- In3Ni2Zr3 in P-62m, No. 189: r2SCAN electrons per atom (filled shells, Zr 4d) 3.1, band centre from the Fermi level (filled shells, Zr 4d) -2.24 eV, electrons per atom (filled shells, Ni 3d) 8.8, band centre from the Fermi level (filled shells, Ni 3d) -2.36 eV, electrons per atom (filled shells, In 5s) 1.1, band centre from the Fermi level (filled shells, In 5s) -6.29 eV
- MnO6RbWY in P2_1, No. 4: r²SCAN+U electrons per atom (filled shells, Rb 4p) 6.0, band centre from the valence band top (filled shells, Rb 4p) -10.48 eV, electrons per atom (filled shells, Y 4d) 1.1, band centre from the valence band top (filled shells, Y 4d) -3.98 eV, electrons per atom (filled shells, Mn 3d) 5.2, band centre from the valence band top (filled shells, Mn 3d) -2.74 eV
- Ba4F4Ga2MnS6 in Cmce, No. 64: r2SCAN electrons per atom (filled shells, Ba 5p) 6.0, band centre from the valence band top (filled shells, Ba 5p) -11.93 eV, electrons per atom (filled shells, Mn 3d) 5.3, band centre from the valence band top (filled shells, Mn 3d) -2.50 eV, electrons per atom (filled shells, Ga 4s) 0.9, band centre from the valence band top (filled shells, Ga 4s) -8.00 eV
- O8PbPuV2 in C2/m, No. 12: r²SCAN+U electrons per atom (filled shells, Pu 5f) 4.7, band centre from the valence band top (filled shells, Pu 5f) -1.64 eV, electrons per atom (filled shells, V 3d) 2.9, band centre from the valence band top (filled shells, V 3d) -3.67 eV, electrons per atom (filled shells, O 2p) 4.7, band centre from the valence band top (filled shells, O 2p) -2.75 eV
- ClFeO4Se in P4/nmm, No. 129: r²SCAN+U electrons per atom (filled shells, O 2p) 4.9, band centre from the valence band top (filled shells, O 2p) -2.50 eV
- C19H24N4O2 in P1, No. 1: r²SCAN+rVV10 electrons per atom (filled shells, N 2p) 3.7, band centre from the valence band top (filled shells, N 2p) -5.02 eV
- Co3U2O8 in Pnnm: r²SCAN+U electrons per atom (filled shells, O 2p) 4.8, band centre from the valence band top (filled shells, O 2p) -3.26 eV
- Bi2PPt6 in C2/m, No. 12: r2SCAN electrons per atom (filled shells, Pt 5d) 9.0, band centre from the Fermi level (filled shells, Pt 5d) -3.42 eV, electrons per atom (filled shells, Bi 6s) 1.9, band centre from the Fermi level (filled shells, Bi 6s) -10.77 eV, electrons per atom (filled shells, Bi 6p) 2.8, band centre from the Fermi level (filled shells, Bi 6p) -4.48 eV
- Co6Ga5Nb in Cmmm, No. 65: r2SCAN electrons per atom (filled shells, Nb 4d) 4.3, band centre from the Fermi level (filled shells, Nb 4d) -3.48 eV, electrons per atom (filled shells, Co 3d) 7.9, band centre from the Fermi level (filled shells, Co 3d) -2.24 eV, electrons per atom (filled shells, Ga 4s) 1.1, band centre from the Fermi level (filled shells, Ga 4s) -7.85 eV
- GaPt4Sb3Sr2 in P-4m2, No. 115: r2SCAN electrons per atom (filled shells, Sb 5s) 1.6, band centre from the Fermi level (filled shells, Sb 5s) -10.23 eV, electrons per atom (filled shells, Sb 5p) 3.6, band centre from the Fermi level (filled shells, Sb 5p) -3.99 eV
- HfNScZr2 in P4/mmm, No. 123: r2SCAN electrons per atom (filled shells, N 2p) 4.1, band centre from the Fermi level (filled shells, N 2p) -4.67 eV
- C5H8N4O6 in P-1, No. 2: r²SCAN+rVV10 electrons per atom (filled shells, C 2p) 2.2, band centre from the valence band top (filled shells, C 2p) -5.57 eV, electrons per atom (filled shells, H 1s) 0.5, band centre from the valence band top (filled shells, H 1s) -7.01 eV, electrons per atom (filled shells, O 2p) 4.6, band centre from the valence band top (filled shells, O 2p) -3.39 eV
- NiGaCr4Se8 in F-43m: r2SCAN electrons per atom (filled shells, Ni 3d) 8.7, band centre from the valence band top (filled shells, Ni 3d) -1.62 eV, electrons per atom (filled shells, Ga 4s) 1.1, band centre from the valence band top (filled shells, Ga 4s) -8.11 eV, electrons per atom (filled shells, Ga 4p) 1.7, electrons per atom (filled shells, Cr 3d) 4.7
- AuCeN in P4/nmm, No. 129: r2SCAN electrons per atom (filled shells, Ce 5d) 1.9, band centre from the valence band top (filled shells, Ce 5d) -3.18 eV, electrons per atom (filled shells, Ce 4f) 0.9, band centre from the valence band top (filled shells, Ce 4f) -1.69 eV, electrons per atom (filled shells, Au 5d) 9.7, band centre from the valence band top (filled shells, Au 5d) -3.63 eV
- GaHfMo in Imma, No. 74: r2SCAN electrons per atom (filled shells, Hf 5d) 2.9, band centre from the Fermi level (filled shells, Hf 5d) -1.94 eV, electrons per atom (filled shells, Mo 4d) 5.4, band centre from the Fermi level (filled shells, Mo 4d) -2.28 eV, electrons per atom (filled shells, Ga 4s) 1.0, band centre from the Fermi level (filled shells, Ga 4s) -7.34 eV
- GaMgSn2Sr in I-4m2, No. 119: r2SCAN electrons per atom (filled shells, Sn 5p) 3.4, band centre from the Fermi level (filled shells, Sn 5p) -2.54 eV
- LaIr4Ge6 in I-42m: r2SCAN electrons per atom (filled shells, Ge 4s) 1.4, band centre from the Fermi level (filled shells, Ge 4s) -9.59 eV, electrons per atom (filled shells, Ge 4p) 2.6, band centre from the Fermi level (filled shells, Ge 4p) -4.30 eV
- CuF5Sn in C2/c, No. 15: r2SCAN electrons per atom (filled shells, F 2p) 5.6, band centre from the valence band top (filled shells, F 2p) -6.46 eV
- Al2Au2Sn in I4/mmm, No. 139: r2SCAN electrons per atom (filled shells, Sn 5p) 2.5, band centre from the Fermi level (filled shells, Sn 5p) -2.95 eV
- LaCu3Ru4O12 in Im-3: r2SCAN electrons per atom (filled shells, Ru 4d) 6.1, band centre from the Fermi level (filled shells, Ru 4d) -3.56 eV, electrons per atom (filled shells, O 2p) 4.9, band centre from the Fermi level (filled shells, O 2p) -5.19 eV
- Ag2Ba3Rh in Pnma, No. 62: r2SCAN electrons per atom (filled shells, Ba 5p) 6.0, band centre from the Fermi level (filled shells, Ba 5p) -14.17 eV, electrons per atom (filled shells, Rh 4d) 9.0, band centre from the Fermi level (filled shells, Rh 4d) -1.49 eV, electrons per atom (filled shells, Ag 4d) 9.9, band centre from the Fermi level (filled shells, Ag 4d) -4.85 eV
- AlRuU in P-62m, No. 189: r2SCAN electrons per atom (filled shells, U 6d) 2.8, band centre from the Fermi level (filled shells, U 6d) -2.67 eV, electrons per atom (filled shells, U 5f) 2.8, band centre from the Fermi level (filled shells, U 5f) -0.87 eV, electrons per atom (filled shells, Ru 4d) 7.3, band centre from the Fermi level (filled shells, Ru 4d) -2.49 eV
- slawsonite (Al2O8Si2Sr): r2SCAN electrons per atom (filled shells, Al 3p) 0.7, band centre from the valence band top (filled shells, Al 3p) -3.38 eV, electrons per atom (filled shells, Si 3p) 0.9, band centre from the valence band top (filled shells, Si 3p) -3.86 eV, electrons per atom (filled shells, O 2p) 5.2, band centre from the valence band top (filled shells, O 2p) -2.28 eV
- InPd in C2/m, No. 12: r2SCAN electrons per atom (filled shells, Pd 4d) 9.3, band centre from the Fermi level (filled shells, Pd 4d) -3.14 eV, electrons per atom (filled shells, In 5s) 1.1, band centre from the Fermi level (filled shells, In 5s) -5.88 eV, electrons per atom (filled shells, In 5p) 1.9, band centre from the Fermi level (filled shells, In 5p) -3.42 eV